DFT results

PBEsol on r2SCAN geometries predicts that an Si atom occupying an Zr site in amorphous Ni50Zr50 (arithmetic mean over sites) (remark: not checked against measurements; a learned potential made the glass; only 1 site gave a value; sites were chosen for an easy hop of the host's atom) has a hopping barrier to a neighbouring vacant Zr site of 0.45 eV. RPBE on r2SCAN geometries predicts that an Li atom occupying an Zr site in amorphous Ru50Zr50 (arithmetic mean over sites) (remark: not checked against measurements; a learned potential made the glass; some hops end in hardly any well; only 1 site gave a value; sites were chosen for an easy hop of the host's atom) has a hopping barrier to a neighbouring vacant Zr site of 0.17 eV.